Simulation summary

Al(NH2)⁺ → Al⁺ + NH2 (gas phase) / ωB97M-V//ωB97X-D3(BJ) (remark: not checked against measurements) / reaction energy for dissociation at 0 K: 1.61 eV
rutile TiO2 with 2 Al for Ti and 1 O vacancy in 8 formula units, lowest arrangement found, (110) film at -2% biaxial strain, space group Cm, the ideal rutile cell's axes a ≤ b / PBEsol on r2SCAN+rVV10 geometries (remark: not checked against measurements) / a-axis Born effective charge averaged over the Al atoms: 3.41 e / average Born effective charge of Al along the b axis: 3.41 e / mean aluminum Born dynamical charge along c: 3.47 e / a-axis Born effective charge averaged over the Ti atoms: 5.06 e / average Born effective charge of Ti along the b axis: 5.06 e / mean titanium Born dynamical charge along c: 6.26 e
a Si dangling bond (backed by two Si and one O) with P in place of the Si near the interface of HfO2 on Si(001), 0.6 Å into the Si from interface 2, the lower (001) face of Si against HfO2 / HSE06 (remark: one site in one model) / total spin moment in charge state 0: 0.00 Bohr magnetons / shortest bond length of the P atom, to O, charge state 0: 1.632 Å / IAO partial charge on P (charge state 0): 0.35 e
Si-O cleavage by aqueous HO2⁻ (O-O bond preserved) in a SiF3-OSi(OH)3 cluster representing SiO2, 3 further explicit waters, etchant at 1 mol/L, associative path / ωB97M-V/C-PCM//B3LYP-D4 (remark: this method missed its lab check) / ΔG of the reactant complex vs. separated reactants (25 °C): -23.0 kJ mol⁻¹ / Gibbs free energy of the first transition state (Si-O bond formation) relative to the separated reactants at 25 °C: -20.3 kJ mol⁻¹ / G(first intermediate, adduct) − G(separated reactants) at 25 °C: -18.4 kJ mol⁻¹ / ΔG of the second intermediate vs. separated reactants (adduct, 25 °C): -74.1 kJ mol⁻¹ / G_rel of the 3rd TS (Si-O bond-forming step, T = 25 °C, zero at separated reactants): -51.5 kJ mol⁻¹ / ΔG(INT3, adduct) vs. separated reactants at 25 °C: -58.2 kJ mol⁻¹
amorphous In-Ga oxide (In:Ga = 3:1), Ga atom (neighbours O at 1.87, 1.89 and 1.89 Å; H at 1.53 Å; nearest metal In at 3.00 Å; 1.53 Å from the defect) at interstitial H (charge -1; as H on metal; nearest metals Ga at 1.5 Å, In at 2.3 Å, In at 2.5 Å, In at 3.3 Å and Ga at 3.4 Å) / LAK on r2SCAN geometries (remark: such values missed their lab check; a learned potential made the glass; usually not the lowest form at this charge; includes a lasting rearrangement of the glass) / ⁷¹Ga NMR quadrupolar coupling parameter C_Q: -19.5 MHz / asymmetry η_Q of the quadrupole coupling tensor: 0.71
InGaZnO4 (P2/m), N on O's site next to N on O's site, with its cations ordered, in its lowest form at each charge / HSE06 (remark: the supercell may bias an open shell's anisotropy; not checked against measurements) / ΔE_f (q = -1, E_F = E_VBM) at a hydrostatic volume change ΔV/V_0 = -1.5%: 57 meV / ΔE_f (q = -1, E_F = E_VBM) at a hydrostatic volume change ΔV/V_0 = +1.5%: -62 meV / change in defect formation energy at -2% biaxial strain in the (001) plane for charge state -1, with the Fermi level at the VBM: 160 meV / change in defect formation energy at +2% biaxial strain in the (001) plane for charge state -1, with the Fermi level at the VBM: -117 meV / formation energy relative to the unstrained crystal at -1% strain under [100] uniaxial stress, charge -1, Fermi energy at the valence band edge: 12 meV / formation energy relative to the unstrained crystal at +1% strain under [100] uniaxial stress, charge -1, Fermi energy at the valence band edge: -10 meV
aqueous wet-etch step in which water, with help from HF, breaks the Si-F bond of the fluorinated SiO2 model cluster Si(OSiH3)2(OH)-F, 3 further explicit waters, etchant at 1 mol/L, an alternative to the lowest path found, associative path / LC-ωPBE-D3(BJ)/SMD//B3LYP-D4 (remark: this method missed its lab check) / overall free-energy barrier ΔG‡ (25 °C, largest climb from the reactants or any earlier minimum): 82.0 kJ mol⁻¹
V2AlC (P63/mmc), H trapped at a vacancy of C, H next to 6 V, including the vacancy's formation, H taken from H2 gas, removed C referred to the pure element / r2SCAN+rVV10 on rescaled r2SCAN geometries (remark: not checked against measurements) / solution energy E_sol excluding zero-point energy: 1.74 eV / ΔE_sol (with r2SCAN ZPE correction): 1.77 eV
gas-phase reaction Ta(SiH3)F4 → TaF4 + SiH3 / a collision-limit estimate on ωB97M(2)//PBE0-D3(BJ) (remark: not checked against measurements) / upper bound on log10(k∞/s⁻¹) at 200 °C: -6.7 / upper bound on log10(k∞/s⁻¹) at 300 °C: -2.4 / upper bound on log10(k∞/s⁻¹) at 400 °C: 0.7
GaEt3 adsorbed on Mo(110), with half a layer of O in threefold hollows (2×1), coverage 0.89 per nm², intact / rev-vdW-DF2 (remark: at best metastable, as a reacted form is lower in r2SCAN+rVV10) / minimum Ga-O distance between adsorbate Ga and surface O: 2.24 Å
M-phase (P21/c) Hf0.5Zr0.5O2 (100) film with 6 layers of metal ions and vacuum on both sides, Hf and Zr in alternate planes, with 1 H2O taken up on each face per 27 Å² cell / LDA on r2SCAN+rVV10 geometries (remark: not checked against measurements; sensitive to the arrangement of H) / unsigned vacuum potential jump ΔV_vac between opposite faces: 0.01 eV
amorphous SiO2 slab bearing 4.1 OH per square nanometer of surface, band of the C-H stretch of CH2 bonded to C and N (the lower in wavenumber of 2 such; one mode per cell) at the reacting site after the step O-H* + Hf(NEtMe)4 → O-Hf(NEtMe)3* + HNEtMe, 1.5 nm² cell / r2SCAN+rVV10 (remark: one small patch, and a learned potential made the glass; the product may have lower forms) / mean bond distance of the stretching bonds: 1.103 Å / Cartesian spring constant between the bonded atoms along the internuclear axis: 26.9 eV/Å²
a-SiOCN (11 at.% H, Si40O40N18C10H14 supercell), reaction Si-O + H2 → Si-H + H-O of one molecule with one Si-O bond, at one 1.62 Å bond picked as typical, with the attacked Si bonded to 3 O and 1 N, and the leaving O to 2 Si at an angle of 120° to the bond / transition-state theory on r2SCAN+rVV10 (remark: not checked against measurements; the glass is a bond-switching model; the attacked bond doesn't fully break; no tunnelling or back reaction) / lg A at 25 °C (prefactor A in s⁻¹, incl. ZPVE contribution): 10.2 / log10 rate coefficient (s⁻¹, molecule already at the bond, 400 °C): -11.2 / log10(r/s⁻¹) for the per-bond rate r at 400 °C and an equilibrium gas pressure of 1 bar: -14.9 / lg A at 400 °C (prefactor A in s⁻¹, incl. ZPVE contribution): 10.3 / log10 rate coefficient (s⁻¹, molecule already at the bond, 900 °C): -2.1 / log10(r/s⁻¹) for the per-bond rate r at 900 °C and an equilibrium gas pressure of 1 bar: -5.8
LuNi2Ge2 (I4/mmm) / LAK (remark: not checked against measurements) / specific Sharvin conductance, (001) plane: 0.774 ×10¹⁵ S/m² / specific Sharvin conductance, (100) plane: 0.645 ×10¹⁵ S/m² / specific Sharvin conductance, (110) plane: 0.623 ×10¹⁵ S/m² / specific Sharvin conductance, (101) plane: 0.687 ×10¹⁵ S/m² / specific Sharvin conductance, (111) plane: 0.646 ×10¹⁵ S/m² / mean ballistic G/A, averaged over all planes: 0.702 ×10¹⁵ S/m²
zinc-blende GaAs (F-43m), Mg on Ga's site, charge -1, atom: Ga with 4 As at 2.42 to 2.47 Å, 4.0 Å from the defect / r2SCAN / Ga Bader charge q (ground state): 0.67 e / Ga Bader charge variation ΔQ with respect to the perfect lattice: 0.00 e
clean Si(100)-p(2×2) with buckled dimers, one impact of a neutral 25 eV Ar atom, incident along the normal, aimed at a point 0.1 Å from the middle of the widest gap between the top atoms, on a line that passes 2.00 Å from Si 1.4 Å below the top and 0.10 Å from Si 2.7 Å below the top, slab at 0 K / r2SCAN molecular dynamics (remark: one trajectory, not a mean) / smallest projectile–Si internuclear distance during the collision: 1.60 Å / max. recoil KE of any Si slab atom: 12.77 eV
Au2InGa2 (P6_3/mmc) / HSE06 (remark: not checked against measurements) / Fermi surface area (both spin channels included): 25.1 Å⁻² / v_F (Fermi-surface average): 12.2 ×10⁵ m/s / g(E_F), electronic density of states per atom at the Fermi level: 0.283 states/(eV atom)
amorphous TiO2 with 4.1 OH per nm², HfCl4 adsorbed, 1.46 nm² cell / r2SCAN+rVV10 (remark: one patch of a glass that a learned potential made) / μ_cell(after adsorption) − μ_cell(before adsorption), positive for the positive end outward: -0.67 e Å / ΔE_ZPE of adsorption: 0.06 eV / adsorption entropy ΔS_ads at 250 °C and 1 bar, harmonic approximation: -187 J/(mol K)
the reaction SiH3F* → SiH3* + F* on W(110) / RPBE//rev-vdW-DF2 (remark: it probably has a faster way to split) / E_TS − E_IS, with the adsorbed reactant as initial state: 0.71 eV / E_TS − E(gas-phase reactant): -1.41 eV
gas-phase dissociative ionization e⁻ + AlCl2(OMe) → AlCl2 + OCH3⁺ (rearranged) + 2 e⁻ / CCSD(T)//ωB97X-D3(BJ) (remark: not checked against measurements) / E_th (thermochemical, 0 K): 12.07 eV
AlN (P63mc), wurtzite structure, in tension along [10-10], other stresses relaxed / r2SCAN (remark: on a k-mesh that may miss the band edges) / calculated energy gap E_g at tensile strain ε = 0%: 4.93 eV / calculated energy gap E_g at tensile strain ε = 1%: 4.85 eV / calculated energy gap E_g at tensile strain ε = 2.5%: 4.72 eV / calculated energy gap E_g at tensile strain ε = 5%: 4.48 eV / calculated energy gap E_g at tensile strain ε = 7.5%: 4.23 eV / calculated energy gap E_g at tensile strain ε = 10%: 3.96 eV
CO-precovered (3.6 nm⁻²), Si-terminated CoSi2(111) with adsorbed SiH4, 1.12 nm² cell / rev-vdW-DF2 / Si–H bond length in the adsorbate: 1.49 Å
Ru(EtCp)2 adsorbed on bare bixbyite In2O3(111), coverage 0.56 per nm², intact / r2SCAN+rVV10 (remark: not checked against measurements) / binding energy to the surface (negative if bound): -1.39 eV
InGaZnO4 (R3m) with Ta on 11.1% of the Ga sites (1.4×10²¹ cm⁻³), crystal with Ga and Zn in separate layers, periodic array of neutral dopants, at the undoped r2SCAN lattice, no spin-orbit coupling / TASK on r2SCAN geometries (remark: not checked against measurements) / mean energy of the second-lowest Ta d level in the conduction band (above the valence band edge): 4.56 eV / bottom of the second-lowest Ta d level in the conduction band (above the valence band edge): 4.51 eV / top of the second-lowest Ta d level in the conduction band (above the valence band edge): 4.74 eV / filling of the second-lowest Ta d level in the conduction band: 0.0 % / share on Ta of the second-lowest Ta d level in the conduction band: 70 %